buetschliite-type K2MnO6Se2 | r²SCAN | largest atomic moment: 4.27 μB | magnetisation: 0.00 T | lead of parallel spins over the best other order: -8 meV per magnetic atom